Calculated properties

At the r²SCAN level, Ni2PtSn in Fm-3m shows an absorption of a small sphere in water (400 to 700 nm) of 22 μm²/μm³ and an absorption of a small sphere in water (700 to 1350 nm) of 6.3 μm²/μm³.
According to r²SCAN, Cu₂AgZn₃ intermetallic in P4/mmm has an absorption of a small sphere in water (400 to 700 nm) of 25 μm²/μm³ and an absorption of a small sphere in water (700 to 1350 nm) of 0.55 μm²/μm³.
At the r²SCAN level, the barium platinum tin phosphide Ba₂Pt₆SnP in C2/m shows an absorption of a small sphere in water (400 to 700 nm) of 18 μm²/μm³ and an absorption of a small sphere in water (700 to 1350 nm) of 6.1 μm²/μm³.
According to r²SCAN, the zirconium indium nitride Zr₄In₂N in I4₁/amd has an absorption of a small sphere in water (400 to 700 nm) of 13 μm²/μm³ and an absorption of a small sphere in water (700 to 1350 nm) of 4.5 μm²/μm³.
According to r²SCAN, the titanium nickel rhodium germanide TiNiRhGe in I-4m2 has an absorption of a small sphere in water (400 to 700 nm) of 9.6 μm²/μm³ and an absorption of a small sphere in water (700 to 1350 nm) of 3.0 μm²/μm³.
According to r²SCAN, the titanium tin carbide Ti₄Sn₂C in I4/mmm has an absorption of a small sphere in water (400 to 700 nm) of 12 μm²/μm³ and an absorption of a small sphere in water (700 to 1350 nm) of 5.9 μm²/μm³.
At the r²SCAN level, Y3Mg4Rh4 in Immm shows an absorption of a small sphere in water (400 to 700 nm) of 18 μm²/μm³ and an absorption of a small sphere in water (700 to 1350 nm) of 4.7 μm²/μm³.
According to r²SCAN, D88 Zr₅Si₃ has an absorption of a small sphere in water (400 to 700 nm) of 14 μm²/μm³ and an absorption of a small sphere in water (700 to 1350 nm) of 4.7 μm²/μm³.